elementary step CH3CH2CHC* + * → CH3CHCHC* + H* on Mo(110) by optB88-vdW//rev-vdW-DF2 (remark: the same calculation in rev-vdW-DF2 missed its lab check) → transition-state energy relative to the adsorbed reactant 0.37 eV
elementary step CH3CH2CH2CH* + * → CH3CH2CH2C* + H* on Ru(0001) by RPBE//rev-vdW-DF2 → transition-state energy relative to the adsorbed reactant 0.06 eV